## Al2Au [Fm-3m, #225], cubic fluorite phase, [110] tensile loading, zero lateral and shear stresses
r²SCAN results
tensile modulus at low strain: 118 GPa

## Fe [Im-3m, #229], tensile axis ∥ [111], all other σij = 0
PBEsol results
tensile modulus at low strain: 335 GPa

## O2Si [P3121, #152], α-quartz type, under purely uniaxial tensile stress along [10-1-1]
r²SCAN results
remark: the indices depend on the axes' setting, which may be turned 180° about c from the usual one
tensile modulus at low strain: 126 GPa

## N4Si3 [P63/m, #176], β-Si3N4 structure, uniaxial compression along [10-10], all other stress components relaxed
r²SCAN results
tensile modulus at low strain: 345 GPa

## AlN [P63mc, #186], B4 structure, compression ∥ [0001], uniaxial stress state
r²SCAN results
tensile modulus at low strain: 346 GPa

## BAs [F-43m], in tension along [110], other stresses relaxed
r²SCAN results
tensile modulus at low strain: 318 GPa

## AlAs [F-43m, #216], tensile axis ∥ [110], all other σij = 0
r²SCAN results
tensile modulus at low strain: 118 GPa

## W [Im-3m, #229], tensile axis ∥ [221], all other σij = 0
r²SCAN results
tensile modulus at low strain: 411 GPa